formula  symmetry  functional  orientationally averaged effective hole mass (harmonic average) [m_e]
BaMg3O4  Cmmm, no. 65  r²SCAN  1.056